First-principles data

- aqueous [Fe(C2H8N2)(OH)(H2O)3]²⁺, octahedral, sextet, ligand bound by 2 amine N; ligand, in any protonation state: ethylenediamine: B3LYP-D4/C-PCM with 12 explicit outer waters mean iron–amine nitrogen bond length 2.167 Å, average Fe–OH bond length 1.871 Å, ⟨r(Fe–OH2)⟩ 2.111 Å, number of hydrogen bonds donated to outer-sphere water molecules 8, no. of H-bonds accepted from outer H₂O 3